Computed values

Task: estimate the HSE06 result for Cd2BaO3 (Pmmn).
Answer: HSE06 conduction-band complexity factor 1, HSE06 electron effective mass along the lightest direction 0.27 m0, largest principal electron effective mass (HSE06) 0.32 m0, min[E_CB2(k) − E_CB1(k)] for k near the CBM (HSE06) 1.75 eV, assured n-type complexity factor calculated with the HSE06 hybrid functional 1 and assured conduction-band density of states effective mass at the HSE06 level 0.29 m0

Task: estimate the r²SCAN result for the (221) facet of L12 Al3Hf.
Answer: E_vac − EF 4.21 eV

Q: What does r2SCAN+rVV10 give for Ta8W (I4/mmm)?
A: The shear elastic modulus is 76 GPa and the Young's modulus E is 205 GPa.

Q: What does HSE06 give for Sr2Al2SiO7 (P21)?
A: The calculated band-gap energy is 5.98 eV.
As measured, Sr2Al2SiO7 (tetragonal, P-421m) has an optical gap of 5.72 eV (powder, host absorption edge, undoped, diffuse reflectance).